DFT results

With r²SCAN+rVV10, we obtain for Hf0.5Zr0.5O2:Sm (Pca2₁, 6.25% cation-site substitution, 1.56% of O sites vacant for charge balance) (no applied stress, Hf15Zr15Sm2O63 quasirandom supercell (one configuration), homogeneous reversal via polar-spacer layer interchange) an average anion displacement during polarization switching, measured against the cations of 0.529 Å and an average effective charge carried by an anion during switching of -1.96 e.